Simulation summary

| Crystal | Space group | Functional | Result |
|---|---|---|---|
| W5Mo4Cr | P4/mmm | r2SCAN meta-GGA | ρλ product along the least favorable axis 10.1 ×10⁻¹⁶ Ω m² |
| HfMnAu4 | P4/mmm | r2SCAN meta-GGA | ρλ product along the least favorable axis 22.0 ×10⁻¹⁶ Ω m²; current spin polarisation P 29 % |
| Ni4ZnSn | C2/m | r2SCAN meta-GGA | ρλ product along the least favorable axis 10.7 ×10⁻¹⁶ Ω m² |
| ZrPt3 | P63/mmc | r2SCAN meta-GGA | ρλ product along the least favorable axis 64.2 ×10⁻¹⁶ Ω m² |
| Pd8CuAs2 | Cm, monoclinic | r2SCAN meta-GGA | ρλ product along the least favorable axis 24.4 ×10⁻¹⁶ Ω m² |
| SrGaTeO6 | P-31c, trigonal | r2SCAN meta-GGA | ρλ product along the least favorable axis 65.9 ×10⁻¹⁶ Ω m²; current spin polarisation P -100 % |
| Rh4Ge3P | Pm | r2SCAN meta-GGA | ρλ product along the least favorable axis 73.9 ×10⁻¹⁶ Ω m² |
| Mg2Au3Zn4 | C2/m, monoclinic | r2SCAN meta-GGA | ρλ product along the least favorable axis 14.8 ×10⁻¹⁶ Ω m² |
| MgRu2Sn | P4/mmm, tetragonal | r2SCAN meta-GGA | ρλ product along the least favorable axis 7.72 ×10⁻¹⁶ Ω m²; current spin polarisation P -1 % |
| KPt4B4 | I4/m, tetragonal | r2SCAN meta-GGA | ρλ product along the least favorable axis 19.3 ×10⁻¹⁶ Ω m² |
| Ca4Tl3Sn | P4/mmm, tetragonal | r2SCAN meta-GGA | ρλ product along the least favorable axis 14.9 ×10⁻¹⁶ Ω m² |
| Sc3Rh2Ge4 | C2/m, monoclinic | r2SCAN meta-GGA | ρλ product along the least favorable axis 40.9 ×10⁻¹⁶ Ω m² |
| Y6C2TeS3 | C2/m | r2SCAN meta-GGA | ρλ product along the least favorable axis 52.4 ×10⁻¹⁶ Ω m² |
| La2AgZn3In4 | P-4m2, tetragonal | r2SCAN meta-GGA | ρλ product along the least favorable axis 23.1 ×10⁻¹⁶ Ω m² |
| Mg2GaSi | Amm2, orthorhombic | r2SCAN meta-GGA | ρλ product along the least favorable axis 29.5 ×10⁻¹⁶ Ω m² |
| LuFeB4 | Pbam | r2SCAN meta-GGA | ρλ product along the least favorable axis 47.9 ×10⁻¹⁶ Ω m² |
| NiRhZn6 | Fmmm, orthorhombic | r2SCAN meta-GGA | ρλ product along the least favorable axis 13.8 ×10⁻¹⁶ Ω m² |
| Yb2RhIrO6 | C2/m | r2SCAN meta-GGA | ρλ product along the least favorable axis 153 ×10⁻¹⁶ Ω m²; current spin polarisation P -100 % |
| FeCuZn4 | Cmmm, orthorhombic | r2SCAN meta-GGA | ρλ product along the least favorable axis 12.1 ×10⁻¹⁶ Ω m²; current spin polarisation P 66 % |
| SrPdAlSi2 | I-4m2, tetragonal | r2SCAN meta-GGA | ρλ product along the least favorable axis 25.6 ×10⁻¹⁶ Ω m² |
| Y6CoRh2 | P21/c, monoclinic | r2SCAN meta-GGA | ρλ product along the least favorable axis 39.5 ×10⁻¹⁶ Ω m² |
| TiTa5W2 | I4/mmm, tetragonal | r2SCAN meta-GGA | ρλ product along the least favorable axis 10.2 ×10⁻¹⁶ Ω m² |
| Sr2PtCu | Amm2, orthorhombic | r2SCAN meta-GGA | ρλ product along the least favorable axis 38.6 ×10⁻¹⁶ Ω m² |
| Ta2RhAu | I4/mmm, tetragonal | r2SCAN meta-GGA | ρλ product along the least favorable axis 9.15 ×10⁻¹⁶ Ω m² |
| MgZrRh2 | P4/mmm, tetragonal | r2SCAN meta-GGA | ρλ product along the least favorable axis 32.0 ×10⁻¹⁶ Ω m² |
| La2Ir3AuSi4 | P-4m2 | r2SCAN meta-GGA | ρλ product along the least favorable axis 59.2 ×10⁻¹⁶ Ω m² |
| CaMgCu2Si2 | P-3m1, trigonal | r2SCAN meta-GGA | ρλ product along the least favorable axis 17.6 ×10⁻¹⁶ Ω m² |
| Ca2CoGa4Ge2 | I4/mmm | r2SCAN meta-GGA | ρλ product along the least favorable axis 112 ×10⁻¹⁶ Ω m² |
| Zr3NbFe4 | P4/mmm, tetragonal | r2SCAN meta-GGA | ρλ product along the least favorable axis 20.2 ×10⁻¹⁶ Ω m² |
| SrY5 | Amm2 | r2SCAN meta-GGA | ρλ product along the least favorable axis 57.4 ×10⁻¹⁶ Ω m²; current spin polarisation P -6 % |
| NiPdPt2 | P4/mmm, tetragonal | r2SCAN meta-GGA | ρλ product along the least favorable axis 8.99 ×10⁻¹⁶ Ω m²; current spin polarisation P 10 % |
| CaAu4Zn9 | I4/mcm | r2SCAN meta-GGA | ρλ product along the least favorable axis 16.6 ×10⁻¹⁶ Ω m² |